Calculated properties

At the r²SCAN level, Sr5(AsO4)3F apatite shows a calculated density of 4.51 g/cm^3, a ΔE vs. competing phases of -21 meV per atom and an energy of cohesion of 5.17 eV/atom.

At the r²SCAN level, Y3AlN (Pm-3m) shows a calculated density of 4.71 g/cm^3, a ΔE vs. competing phases of -74 meV per atom, an energy of cohesion of 5.21 eV/atom and a density of states at the Fermi level of 0.40 per eV per atom.

According to r²SCAN, Co2Si3 (#54) has a calculated density of 5.73 g/cm^3, a ΔE vs. competing phases of 243 meV per atom, an energy of cohesion of 4.88 eV/atom and a density of states at the Fermi level of 0.44 per eV per atom.

At the r2SCAN+rVV10 level, PbAl2Te4 (P4/nbm) shows a calculated density of 5.72 g/cm^3, a ΔE vs. competing phases of 15 meV per atom and an energy of cohesion of 3.46 eV/atom.